ZnSi2Bi2 (R-3m) by r²SCAN+rVV10 → net magnetic moment μ 0.0 μ_B/atom
Zr4BN3 (Pm-3m, No. 221) by r2SCAN → net magnetic moment μ 0.0 μ_B/atom
LuNbO3 (Immm, No. 71) by r2SCAN → net magnetic moment μ 0.0 μ_B/atom
TiVCo (P4/nmm) by r2SCAN → net magnetic moment μ 0.0 μ_B/atom
TiCr2GaC2 (P63/mmc) by r2SCAN → net magnetic moment μ 0.0 μ_B/atom
wurtzite LiBr by r2SCAN → net magnetic moment μ 0.0 μ_B/atom
Ga2Sn2O5 (P21, No. 4) by r²SCAN+rVV10 → net magnetic moment μ 0.0 μ_B/atom
Ga2CrO5 (C2/m, No. 12) by r²SCAN+U+rVV10 (remark: the magnetic order is undecided) → net magnetic moment μ 0.2 μ_B/atom